Crystal & Space group & System & Method & Remark & Result & expt. \\
\hline
InGa3S4 & P3m1 & As substituting for S (site 2 of 4), 1 in 16 & LDA & doubtful & net spin moment of the cell 0.001 μB; largest spin moment on one atom 0.000 μB & - \\
Fe1 S1 & Pnma & - & MACE-MPA-0 (machine-learned potential) & - & formation energy -0.29 eV/atom & Fe1 S1 (phase not stated): formation enthalpy = -102 kJ/mol, or -0.529 eV/atom (298 K) \\
C1 N2 Ti3 (001) & I4/mmm & 12.7 Å slab & WC & doubtful: it includes the strain energy of another functional's geometry & surface energy 1.34 J/m2 & - \\
Fe2 Mn1 (0001) & P-3m1 & 17.9 Å slab & GGA-PBEsol & not the ground state; doubtful & work function 5.06 eV & - \\
Nb6BiSb & Pm-3 & - & GGA-PBEsol & - & density of states within about 0.4 eV of the Fermi level 0.681 states/eV per atom & - \\
cubic AlF3 & - & Al-site Ti, 1-in-8 replacement & GGA-PBE & - & net spin moment of the cell 1 μB; largest spin moment on one atom 0.712 μB & - \\
Al2 La1 O6 Y1 & P4/mmm & - & HSE & doubtful: it includes the strain energy of another functional's geometry & energy of mixing from LaAlO3 and YAlO3 in the Pm-3m structure 5.227 meV/atom & - \\
As1 Cl1 Mg2 (11-20) & R3m & 10.9 Å slab & HSE & - & electron affinity 3.47 eV & - \\